TiS (P63/mmc), Ru substituting for Ti, 1 in 18
functional: PBEsol
density of states N(E) averaged over approximately EF ± 0.4 eV: 0.611 states/eV per atom

B3 Ga1 N2 P2 (Cm)
functional: rVV10
density of states N(E) averaged over approximately EF ± 0.4 eV: 0.108 states/eV per atom

Al3 Rh1 Ru2 (P4/mmm), neutral Al vacancy (V_Al) (next to 4 Rh and 4 Ru), 24-atom cell
functional: r2SCAN
density of states N(E) averaged over approximately EF ± 0.4 eV: 0.704 states/eV per atom

Ti5In2Sb (I4/mmm), neutral Sb-on-Ti antisite (next to 4 In, 2 Sb and 6 Ti), 32-atom cell
functional: PBEsol
density of states N(E) averaged over approximately EF ± 0.4 eV: 0.840 states/eV per atom

Mn2Ni10Al3Ga (Amm2)
functional: PBEsol
density of states N(E) averaged over approximately EF ± 0.4 eV: 0.744 states/eV per atom
spin polarization P close to the Fermi level: 7.43 %
largest atomic spin magnetic moment: 3.295 μB
MnNi5Ga2–MnNi5Al2 mixing energy (I4/mmm endmembers as reference): -2.143 meV per atom

Ba2 Ga4 Pt5 (Fmmm), Al dopant on a Ga site (Al_Ga), 1 in 12
functional: GAM
density of states N(E) averaged over approximately EF ± 0.4 eV: 0.408 states/eV per atom

C6 Cs2 Fe1 Mn1 N6 (I4/mmm), B dopant on a C site (B_C), 1 in 12
functional: r2SCAN
density of states N(E) averaged over approximately EF ± 0.4 eV: 0.129 states/eV per atom
spin polarization P close to the Fermi level: -97.58 %
total spin moment per cell: 3 μB
largest atomic spin magnetic moment: 1.702 μB

Pt4 S1 Se5 Te2 (Pm), neutral S-on-Pt antisite (S_Pt) (next to 4 Se and 2 Te), 24-atom cell
functional: rev-vdW-DF2
density of states N(E) averaged over approximately EF ± 0.4 eV: 0.301 states/eV per atom

BaIrRhB2 (I-4m2), neutral Ba interstitial, 25-atom cell
functional: r2SCAN-L
density of states N(E) averaged over approximately EF ± 0.4 eV: 0.371 states/eV per atom

Ge1 Si4 Sn3 (Pmm2)
functional: optPBE-vdW
density of states N(E) averaged over approximately EF ± 0.4 eV: 0.072 states/eV per atom

Pd11Au4In9 (Cmmm), neutral In vacancy (10-fold site), 48-atom cell
functional: r2SCAN
density of states N(E) averaged over approximately EF ± 0.4 eV: 0.345 states/eV per atom

LaAg9Zn3 (P-1), Cd substituting for Ag (10-fold site), 1 in 18
functional: r2SCAN
density of states N(E) averaged over approximately EF ± 0.4 eV: 0.385 states/eV per atom